DFT results

Ba2HfReN5 (P2_1/c, No. 14)
functional: r²SCAN
magnetic moment: 0.00 μB/atom

CuMn2Cr2VS8 (Imm2, No. 44)
functional: r²SCAN
computed band gap: 0.00 eV

GaSi2Sb (P-42m)
functional: r2SCAN+rVV10
volume: 23.9 Å³/atom

PCl5 (P4/nmm), (201) surface
functional: r2SCAN+rVV10
surface energy: 0.17 J/m2

ZnInGeN3 (Pna2_1, No. 33)
functional: r²SCAN
magnetic moment: 0.00 μB/atom

CaIrSb (Pnma)
functional: r²SCAN
volume: 21.5 Å³/atom

SrMn2PtTe6 (P-3m1, No. 164)
functional: r²SCAN
formation energy: -0.65 eV/atom

PtTe (P6_3/mmc, No. 194), nonmagnetic calculation
functional: r2SCAN+rVV10
density: 12.39 g/cm³
cohesive energy: 4.50 eV/atom
states at Fermi level: 0.559 per eV per atom